Calculated properties

r2SCAN+D3(BJ) gives Lu substituting for Sr in Sr2SnO4 [Cmce] (1 in 8) a substitutional energy of 0.79 eV.